Zn-on-Hf substitutional defect near the amorphous HfO₂/amorphous InGaZn₄O₇ heterointerface, 1.9 Å into the amorphous HfO2 from interface 2, at a site bonded to 8 O; TASK (remark: one site in one model; a metastable level in HSE06; involves a charge at which the stack's own anions bond to each other; not converged with the cell's size; a charge may be bound only by the small cell; the same calculation in HSE06 missed its lab check); ε(0/-1) − E_VBM, a-InGaZn₄O₇: 1.51 eV